Calculated properties

compound, space group, case, method, remark, result
Hf3NbAl8, Cm, "Al-site Ga (GaAl) (site 2 of 4), 1 in 24", optB88-vdW, -, electronic density of states near the Fermi level (within about 0.4 eV) 0.414 states/eV per atom
TiSn3S8, R-3m, "S-site N (NS) (next to 2 Sn and 1 Ti), 1 in 16", DFT (r2SCAN), -, cell parameter a 7.344 Å; lattice parameter c 17.10 Å; ⟨d⟩ from the doped site to its 3 NNs 2.052 Å; volume change per atom -2.548 %
KNaLaNbO5, P4/nmm, "Nb-site Ta (TaNb), 1 in 4", DFT (r2SCAN), -, cell parameter a 5.797 Å; lattice parameter c 8.272 Å; ⟨d⟩ from the doped site to its 5 NNs 1.935 Å; volume change per atom 0.054 %
rock-salt strontium polonide, -, "(001)-oriented surface, 16.9 Å film", PBEsol+SOC, -, ionization potential (IP) 3.72 eV
Ba2Mg3In4Al, P-4m2, "In-site Cd (CdIn) (site 3 of 3), 1 in 16", DFT (r2SCAN), -, electronic density of states near the Fermi level (within about 0.4 eV) 0.424 states/eV per atom
Zr3SiC, Cmcm, -, DFT (r2SCAN), -, formation energy -0.91 eV atom⁻¹
CsCl-type RhIn, Pm-3m, "Pb substituting for Rh, 1 in 16", BEEF-vdW, doubtful: it includes the strain energy of another functional's geometry, substitutional energy 3.27 eV
Nb2VPd9, P4/mmm, -, r2SCAN+D3(BJ), -, electronic density of states near the Fermi level (within about 0.4 eV) 0.647 states/eV per atom; spin polarisation in the vicinity of the Fermi level 32.83 %; highest spin moment of any atom 2.362 Bohr magnetons
La6Al2O, Fm-3m, "neutral vacancy on the Al sublattice (VAl), 36-atom cell", v2-sregTM, -, electronic density of states near the Fermi level (within about 0.4 eV) 1.185 states/eV per atom
Y2ZnSn, P21/m, "(010)-oriented surface, 4.2 Å film", DFT (r2SCAN), -, vacuum work function 3.11 eV
BaSr2Zn3O6, C2, -, hybrid DFT (HSE06), -, average distance from Ba to its 4 nearest neighbors 2.655 Å; average distance from Sr to its 4 nearest neighbors 2.490 Å
HfPdSn, P63mc, "Hf-site Sc (ScHf), 1 in 12", DFT (r2SCAN), -, cell parameter a 4.468 Å; lattice parameter c 6.938 Å; ⟨d⟩ from the doped site to its 14 NNs 3.191 Å; volume change per atom 0.129 %
orthorhombic platinum silicide, -, "Pt-site Zr (ZrPt), 25% Zr", DFT-PBEsol, -, electronic density of states near the Fermi level (within about 0.4 eV) 0.474 states/eV per atom
CaBi2F8, -, "thin (100)-oriented layer, about 8 Å thick (on the ordered crystal's own axes)", HISS, -, electron affinity χ 3.53 eV
ZnVO3, Cmcm, "(010) surface, 10.2 Å film", HSEsol, -, highest spin moment of any atom 0.787 Bohr magnetons
Ti5Al11, Pmm2, -, DFT (r2SCAN), -, cell parameter a 2.864 Å; unit cell dimension b 4.598 Å; lattice parameter c 19.61 Å
PdSO4, C2/c, "H substituting for O (site 2 of 2), 1 in 32", MACE-MPA-0 (machine-learned potential), -, substitutional energy 2.29 eV
Ge2C, I41/amd, "(110)-oriented surface, 3.7 Å film", DFT (r2SCAN), -, computed energy band gap 0.00 eV
SrZn2Al5, Immm, "(010)-oriented surface, 11.0 Å film", hybrid DFT (HSE06), doubtful: it includes the strain energy of another functional's geometry, specific surface energy 0.87 J m⁻²
CaCuPtGe2, I-4m2, "(100) surface, 4.2 Å film", hybrid DFT (HSE06), -, electronic density of states near the Fermi level (within about 0.2 eV) 0.338 states/eV per atom
Pt8Ag, P-31m, "(0001)-oriented surface, 6.8 Å film", DFT (r2SCAN), -, specific surface energy 1.66 J m⁻²
TiRhZn, P-3m1, "(11-20)-oriented surface, 8.7 Å film", r2SCAN+rVV10, -, specific surface energy 2.03 J m⁻²
SrCa2Au, P4mm, -, PET-MAD-S 1.6 (machine-learned potential), -, bulk modulus K 26 GPa
Cu21SiGe2, Immm, -, PET-MAD-S 1.6 (machine-learned potential), -, formation energy 0.01 eV atom⁻¹